Formula, Symmetry, Theory, Remark, Energy of mixing from Ca5Se4Te and Cd5Se4Te in the I4/m structure [meV/atom]
Cd3Ca2Se4Te, "Cm, monoclinic", optB88-vdW, doubtful: the cell and its end members may not have kept one structure, 9.267
Cd2Ca3Se4Te, "Cm, monoclinic", DFT (PBEsol), doubtful: the cell and its end members may not have kept one structure, 17.25